Calculated properties

formula  system  functional  remark  result
wurtzite Al0.75Sc0.25N alloyed with In at 2.08% of the cation sites  stress-free, Al35Sc12InN48 SQS supercell, one configuration, monodomain  r2SCAN+rVV10  not checked against measurements  piezoelectric constant e33 2.16 C/m2; piezoelectric constant e31 -0.71 C/m2; piezoelectric constant e15 -0.28 C/m2; e31,f -1.81 C/m2
polar o-Hf0.5Zr0.5O2 with 6.25% of the cations replaced by La and 1.56% of the O sites left vacant as compensation  zero stress, single Hf15Zr15La2O63 SQS, single domain, axis 1 ∥ long axis, axis 3 ∥ P (fluorite reference)  GGA-PBEsol  not checked against measurements  piezoelectric constant e33 -1.46 C/m2; piezoelectric constant e31 -1.50 C/m2; piezoelectric constant e32 -1.62 C/m2; piezoelectric constant e15 -0.28 C/m2; piezoelectric constant e24 0.67 C/m2
Si-alloyed polar Pca2₁ Hf0.5Zr0.5O2 with Si on 3.12% of cation sites  zero stress, single Zr16Hf15SiO64 SQS, single domain, axis 1 ∥ long axis, axis 3 ∥ P (fluorite reference)  GGA-PBEsol  not checked against measurements  piezoelectric constant e33 -1.23 C/m2; piezoelectric constant e31 -1.49 C/m2; piezoelectric constant e32 -1.53 C/m2; piezoelectric constant e15 -0.19 C/m2; piezoelectric constant e24 0.77 C/m2
polar o-Hf0.5Zr0.5O2 with 12.5% of the cations replaced by La and 3.12% of the O sites left vacant as compensation  (001) film with εxx = εyy = 0% in the film plane, one quasirandom Hf14Zr14La4O62 supercell, monodomain, index 1 for the long axis, index 3 for the polarization direction relative to fluorite  r2SCAN+rVV10  not checked against measurements  piezoelectric constant e33 -0.55 C/m2; piezoelectric constant e31 -0.76 C/m2; piezoelectric constant e32 -1.55 C/m2; piezoelectric constant e15 0.05 C/m2; piezoelectric constant e24 0.56 C/m2
orthorhombic Pca2₁ HfO2  coherently strained (101) film, +1% biaxial, single ferroelectric domain, 1-axis long, 3-axis parallel to the fluorite-referenced polarization  r2SCAN+rVV10  not checked against measurements  piezoelectric constant e33 -1.36 C/m2; piezoelectric constant e31 -1.78 C/m2; piezoelectric constant e32 -1.39 C/m2; piezoelectric constant e15 -0.26 C/m2; piezoelectric constant e24 0.65 C/m2
wurtzite AlN co-doped with Ga (12.5% of cation sites) and Gd (12.5% of cation sites)  stress-free, Al36Ga6Gd6N48 SQS supercell, one configuration, monodomain  r²SCAN  not checked against measurements  piezoelectric constant e33 1.46 C/m2; piezoelectric constant e31 -0.59 C/m2; piezoelectric constant e15 -0.38 C/m2; e31,f -1.11 C/m2
wurtzite Al0.75Sc0.25N alloyed with Y at 16.7% of the cation sites  (0001) film, biaxial strain ε = +2%, one Al28Sc12Y8N48 quasirandom cell, no domain walls  GGA-PBEsol  not checked against measurements  piezoelectric constant e33 3.42 C/m2; piezoelectric constant e31 -0.77 C/m2; piezoelectric constant e15 -0.17 C/m2; e31,f -3.72 C/m2
wurtzite AlN co-doped with Be (25% of cation sites) and Si (25% of cation sites)  stress-free, Al24Be12Si12N48 SQS supercell, one configuration, monodomain  r²SCAN  not checked against measurements  piezoelectric constant e33 1.03 C/m2; piezoelectric constant e31 -0.30 C/m2; piezoelectric constant e15 -0.13 C/m2; e31,f -0.55 C/m2
Al,Ce-codoped polar orthorhombic (Pca2_1) ZrO2 with Al on 6.25% and Ce on 3.12% of the cation sites and compensating vacancies on 1.56% of the O sites  zero stress, single Zr29Al2CeO63 SQS, single domain, axis 1 ∥ long axis, axis 3 ∥ P (fluorite reference)  GGA-PBEsol  not checked against measurements  piezoelectric constant e33 -1.69 C/m2; piezoelectric constant e31 -1.21 C/m2; piezoelectric constant e32 -1.69 C/m2; piezoelectric constant e15 -0.14 C/m2; piezoelectric constant e24 0.85 C/m2
wurtzite ZnO alloyed with Mg at 16.7% of the cation sites  stress-free, Zn40Mg8O48 SQS supercell, one configuration, monodomain  HSE  not checked against measurements  piezoelectric constant e33 1.23 C/m2; piezoelectric constant e31 -0.58 C/m2; piezoelectric constant e15 -0.43 C/m2; e31,f -1.18 C/m2
wurtzite AlN co-doped with Ga (12.5% of cation sites) and La (12.5% of cation sites)  stress-free, Al36Ga6La6N48 SQS supercell, one configuration, monodomain  LDA  not checked against measurements  piezoelectric constant e33 1.64 C/m2; piezoelectric constant e31 -0.57 C/m2; piezoelectric constant e15 -0.61 C/m2; e31,f -1.18 C/m2
wurtzite Al0.67Sc0.33N co-doped with Zn (2.08% of cation sites) and Si (2.08% of cation sites)  stress-free, Al30Sc16SiZnN48 SQS supercell, one configuration, monodomain  HSE  not checked against measurements  piezoelectric constant e33 2.54 C/m2; piezoelectric constant e31 -0.71 C/m2; piezoelectric constant e15 -0.24 C/m2; e31,f -2.33 C/m2
wurtzite AlN co-doped with B (4.17% of cation sites) and Y (4.17% of cation sites)  stress-free, Al44B2Y2N48 SQS supercell, one configuration, monodomain  GGA-PBEsol  not checked against measurements  piezoelectric constant e33 1.62 C/m2; piezoelectric constant e31 -0.63 C/m2; piezoelectric constant e15 -0.36 C/m2; e31,f -1.18 C/m2
polar orthorhombic (Pca21) ZrO2 with Sc on 9.38% of the cation sites and V on 9.38% of the cation sites  stress-free, one quasi-random Zr26Sc3V3O64 cell, single domain, axis 1 the long one and 3 along the polarization as counted from fluorite  LDA  not checked against measurements; functionals disagree widely  piezoelectric constant e33 -3.17 C/m2
Y,Ge-codoped polar orthorhombic (Pca2_1) Hf0.5Zr0.5O2 with Y on 12.5% and Ge on 6.25% of the cation sites and compensating vacancies on 3.12% of the O sites  zero stress, single Hf13Zr13Y4Ge2O62 SQS, single domain, axis 1 ∥ long axis, axis 3 ∥ P (fluorite reference)  r2SCAN+rVV10  not checked against measurements; functionals disagree widely  piezoelectric constant e33 -1.11 C/m2
polar o-Hf0.5Zr0.5O2 with 12.5% of the cations replaced by Sm and 3.12% of the O sites left vacant as compensation  zero stress, single Hf14Zr14Sm4O62 SQS, single domain, axis 1 ∥ long axis, axis 3 ∥ P (fluorite reference)  LDA  not checked against measurements; the polar phase is strongly distorted; functionals disagree widely  piezoelectric constant e33 0.92 C/m2
polar o-Hf0.5Zr0.5O2 with 12.5% of the cations replaced by Yb and 3.12% of the O sites left vacant as compensation  zero stress, single Hf14Zr14Yb4O62 SQS, single domain, axis 1 ∥ long axis, axis 3 ∥ P (fluorite reference)  GGA-PBEsol  not checked against measurements; functionals disagree widely  piezoelectric constant e33 -0.58 C/m2
wurtzite AlN alloyed with La at 16.7% of the cation sites  (0001) film, biaxial strain ε = -2%, one Al40La8N48 quasirandom cell, no domain walls  LDA  not checked against measurements  piezoelectric constant e33 1.08 C/m2; piezoelectric constant e31 -0.75 C/m2; piezoelectric constant e15 -0.79 C/m2; e31,f -1.13 C/m2
wurtzite GaN with Mg on 16.7% of the cation sites and Hf on 16.7% of the cation sites  (0001) film at +2% biaxial strain, one quasi-random Ga32Mg8Hf8N48 cell, single domain  LDA  not checked against measurements  piezoelectric constant e33 2.46 C/m2; piezoelectric constant e31 -0.41 C/m2; piezoelectric constant e15 -0.19 C/m2; e31,f -1.73 C/m2
polar orthorhombic (Pca21) ZrO2 with Y on 12.5% of the cation sites and compensating vacancies on 3.12% of the O sites, with the dopants filling adjacent cation planes in turn, normal to the polar phase's a axis  stress-free, Zr28Y4O62 cell, single domain, axis 1 the long one and 3 along the polarization as counted from fluorite  HSE  not checked against measurements; the polar phase is strongly distorted  piezoelectric constant e33 -0.82 C/m2; piezoelectric constant e31 -0.40 C/m2; piezoelectric constant e32 -1.08 C/m2; piezoelectric constant e15 0.09 C/m2; piezoelectric constant e24 1.34 C/m2
wurtzite Al0.67Sc0.33N with 4.17% Hf on the cation sublattice and 4.17% C on the anion sublattice  stress-free, Al30Sc16Hf2C2N46 SQS supercell, one configuration, monodomain  r²SCAN  not checked against measurements  piezoelectric constant e33 2.74 C/m2; piezoelectric constant e31 -0.72 C/m2; piezoelectric constant e15 -0.19 C/m2; e31,f -2.54 C/m2
polar orthorhombic (Pca21) HfO2 with Ba on 3.12% of the cation sites and compensating vacancies on 1.56% of the O sites  (111) film at +1% biaxial strain, one quasi-random Hf31BaO63 cell, single domain, axis 1 the long one and 3 along the polarization as counted from fluorite  r²SCAN  not checked against measurements  piezoelectric constant e33 -1.32 C/m2; piezoelectric constant e31 -2.34 C/m2; piezoelectric constant e32 -1.70 C/m2; piezoelectric constant e15 -0.44 C/m2; piezoelectric constant e24 0.48 C/m2
wurtzite GaN alloyed with Er at 50% of the cation sites  stress-free, Ga24Er24N48 SQS supercell, one configuration, monodomain  GGA-PBEsol  not checked against measurements  piezoelectric constant e33 2.42 C/m2; piezoelectric constant e31 -0.50 C/m2; piezoelectric constant e15 -0.16 C/m2; e31,f -2.26 C/m2
wurtzite GaN alloyed with Yb at 33.3% of the cation sites  stress-free, Ga32Yb16N48 SQS supercell, one configuration, monodomain  r2SCAN+rVV10  not checked against measurements  piezoelectric constant e33 1.86 C/m2; piezoelectric constant e31 -0.62 C/m2; piezoelectric constant e15 -0.31 C/m2; e31,f -1.65 C/m2
Lu- and Ta-codoped o-Hf0.5Zr0.5O2 (Pca2₁), Lu at 6.25% and Ta at 6.25% of the cation sublattice  zero stress, single Hf14Zr14Lu2Ta2O64 SQS, single domain, axis 1 ∥ long axis, axis 3 ∥ P (fluorite reference)  HSE  not checked against measurements  piezoelectric constant e33 -1.33 C/m2; piezoelectric constant e31 -2.03 C/m2; piezoelectric constant e32 -1.56 C/m2; piezoelectric constant e15 -0.32 C/m2; piezoelectric constant e24 0.60 C/m2
Ce-alloyed polar Pca2₁ Hf0.25Zr0.75O2 with Ce on 3.12% of cation sites  zero stress, single Zr24Hf7CeO64 SQS, single domain, axis 1 ∥ long axis, axis 3 ∥ P (fluorite reference)  GGA-PBEsol  not checked against measurements  piezoelectric constant e33 -1.57 C/m2; piezoelectric constant e31 -1.54 C/m2; piezoelectric constant e32 -1.71 C/m2; piezoelectric constant e15 -0.23 C/m2; piezoelectric constant e24 0.75 C/m2
wurtzite GaN with Sc on 33.3% of the cation sites  (0001) film at +2% biaxial strain, one quasi-random Ga32Sc16N48 cell, single domain  r2SCAN+rVV10  not checked against measurements  piezoelectric constant e33 2.47 C/m2; piezoelectric constant e31 -0.46 C/m2; piezoelectric constant e15 -0.15 C/m2; e31,f -2.00 C/m2
Ce-alloyed polar Pca2₁ ZrO2 with Ce on 6.25% of cation sites  (111) film with εxx = εyy = +1% in the film plane, one quasirandom Zr30Ce2O64 supercell, monodomain, index 1 for the long axis, index 3 for the polarization direction relative to fluorite  LDA  not checked against measurements  piezoelectric constant e33 -1.68 C/m2; piezoelectric constant e31 -1.31 C/m2; piezoelectric constant e32 -1.69 C/m2; piezoelectric constant e15 -0.16 C/m2; piezoelectric constant e24 0.80 C/m2
wurtzite GaN alloyed with Y at 16.7% of the cation sites  stress-free, Ga40Y8N48 SQS supercell, one configuration, monodomain  GGA-PBEsol  not checked against measurements  piezoelectric constant e33 1.35 C/m2; piezoelectric constant e31 -0.57 C/m2; piezoelectric constant e15 -0.34 C/m2; e31,f -1.13 C/m2
wurtzite Al0.67Sc0.33N with Ti on 2.08% of the cation sites and C on 2.08% of the anion sites  stress-free, one quasi-random Al31Sc16TiCN47 cell, single domain  LDA  not checked against measurements  piezoelectric constant e33 2.98 C/m2; piezoelectric constant e31 -0.83 C/m2; piezoelectric constant e15 -0.24 C/m2; e31,f -3.20 C/m2
polar orthorhombic (Pca21) ZrO2  (011) film at +1% biaxial strain, single domain, axis 1 the long one and 3 along the polarization as counted from fluorite  LDA  not checked against measurements  piezoelectric constant e33 -1.77 C/m2; piezoelectric constant e31 -1.55 C/m2; piezoelectric constant e32 -1.84 C/m2; piezoelectric constant e15 -0.28 C/m2; piezoelectric constant e24 0.73 C/m2
wurtzite AlN with Sc on 41.7% of the cation sites  (0001) film at -2% biaxial strain, one quasi-random Al28Sc20N48 cell, single domain  r2SCAN+rVV10  not checked against measurements  piezoelectric constant e33 2.01 C/m2; piezoelectric constant e31 -0.77 C/m2; piezoelectric constant e15 -0.36 C/m2; e31,f -2.02 C/m2